[DFT (LDA)] Cs2SiF6 (Fm-3m): ΔH_f = -3.39 eV per atom [observed: formation enthalpy = -2801 kJ/mol, or -3.226 eV/atom (298 K)]
[PW91] TlGaOSe (Pmm2) (remark: doubtful: it includes the strain energy of another functional's geometry): ΔH_f = -0.86 eV per atom
[DFT (r2SCAN)] K2SnCl6 (Fm-3m) (remark: doubtful: it includes the strain energy of another functional's geometry): ΔH_f = -1.68 eV per atom [observed: formation enthalpy = -1518 kJ/mol (single crystal, 298 K)]
[PET-OMAD-S (machine-learned potential)] ordered Al₀.₅In₀.₅N (No. 166): ΔH_f = -0.49 eV per atom
[r2SCAN+D4] GaAlO3 (R-3): ΔH_f = -2.74 eV per atom
[MACE-MPA-0 (machine-learned potential)] InBN2 (C2/m) (remark: doubtful: it includes the strain energy of another functional's geometry): ΔH_f = -0.03 eV per atom
[PBE+D3(BJ)] ZrSn₄S₁₀ (No. 164): ΔH_f = -0.76 eV per atom
[DFT-PBEsol] NaLaZr₂O₆ (No. 123): ΔH_f = -3.25 eV per atom
[SevenNet-0 (machine-learned potential)] ordered Cd₀.₂₅Zn₀.₇₅S (No. 156): ΔH_f = -0.75 eV per atom
[MACE-MPA-0+D3(BJ) (machine-learned potential)] ordered ZrS₁.₅Se₀.₅ (No. 156): ΔH_f = -1.56 eV per atom
[DFT-PBEsol] WMn (R-3m) (remark: not the ground state; doubtful: it includes the strain energy of another functional's geometry): ΔH_f = 0.39 eV per atom
[DFT-PBEsol] TiCo4Al8 (I4/mmm): ΔH_f = -0.47 eV per atom
[DFT-PBE] NiCuAl₃ (No. 156): ΔH_f = -0.43 eV per atom
[PET-OMat-S (machine-learned potential)] ordered InSb₀.₂₅As₀.₇₅ (No. 215): ΔH_f = -0.19 eV per atom
[vdW-DF-cx] ordered Mo₀.₅W₀.₅Se₂ (No. 187) (remark: doubtful: it includes the strain energy of another functional's geometry): ΔH_f = -0.63 eV per atom
[DFT (LDA)] SnReTe₄ (No. 10) (remark: doubtful: it includes the strain energy of another functional's geometry): ΔH_f = 0.03 eV per atom